r²SCAN+rVV10 predicts that Mg3(BO3)(OH)2F [P21/m] (remark: without LO-TO splitting) has a highest optical phonon frequency at Γ of 3838 1/cm.

r²SCAN+U predicts that CoMn2O4 [I41/amd] (remark: without LO-TO splitting) has a highest optical phonon frequency at Γ of 659 1/cm.

r²SCAN+rVV10 predicts that CuO₃V [C2/c] (remark: without LO-TO splitting) has a highest optical phonon frequency at Γ of 913 1/cm.